GaSc2N3 (P21/m, monoclinic), keeping the Sc2InN3 lattice / r2SCAN meta-GGA / mean distance to the closest neighbouring atom 2.235 Å / average distance from the Ga site to its 6 nearest neighbors 2.255 Å
TaZr3C (Pm-3m, cubic), keeping the Ti3TaC lattice / r2SCAN meta-GGA / mean distance to the closest neighbouring atom 2.282 Å / average distance from the Zr site to its 2 nearest neighbors 2.108 Å
ordered Ge0.5Si5.5C (R3m, rhombohedral), -2.4% [0001] uniaxial strain, lateral dimensions fixed / r2SCAN meta-GGA / mean distance to the closest neighbouring atom 2.151 Å / min. Ge–1NN distance 2.285 Å / longest Ge–neighbour distance in the first coordination sphere 2.329 Å
SnZnCa2N (P4/mmm, tetragonal), keeping the Ca2MgSnN lattice / r2SCAN meta-GGA / mean distance to the closest neighbouring atom 2.491 Å / average distance from the Zn site to its 2 nearest neighbors 2.064 Å